First-principles data

monoclinic hafnium oxide, Nb-on-Hf substitution complexed with a Sc-on-Hf substitution, charge -1, spin 1/2, about C1 symmetry, nucleus: Hf with 7 O at 2.05 to 2.26 Å, 3.29 Å from the atom with the most spin
functional: DFT-HSE06
net spin within the atom's Voronoi cell: 0.000 electrons

4H-silicon carbide, Cl-on-C substitution complexed with a N-on-C substitution, 4H polytype, charge +1, spin 1/2, on the hexagonal site of C and the hexagonal site of C, about C1 symmetry, nucleus: Si with 3 C at 1.83 Å, 1 Cl at 2.43 Å and 2 Si at 2.64 Å, with the most spin
functional: PBEsol on HSE06 geometries
net spin within the atom's Voronoi cell: 0.248 electrons

ordered Hf0.5Zr0.5O2 (Pc), Ga-on-Hf substitution complexed with H in an interstitial position, polar orthorhombic phase, Hf and Zr in alternate (001) planes, charge +1, spin 1/2, about C1 symmetry, nucleus: Zr with 7 O at 2.04 to 2.28 Å, 2.14 Å from the atom with the most spin
functional: DD-PBE0 on HSE06 geometries
remark: a lower, rearranged state exists
net spin within the atom's Voronoi cell: -0.008 electrons

monoclinic ZrO2 (P21/c), La on Zr's site next to interstitial H, charge +1, spin 1/2, about C1 symmetry, nucleus: La with 7 O at 2.29 to 2.45 Å and 1 H at 2.86 Å, part of the defect, 2.35 Å from the atom with the most spin
functional: DFT-HSE06
remark: a lower, rearranged state exists
net spin within the atom's Voronoi cell: 0.024 electrons
local s-channel spin population (PAW-sphere projection): 0.003 electrons
integrated p spin density inside the atomic PAW sphere: 0.015 electrons
d-projected spin magnetization within the atom's PAW sphere: 0.004 electrons
f-orbital spin population in the atom's PAW sphere: 0.003 electrons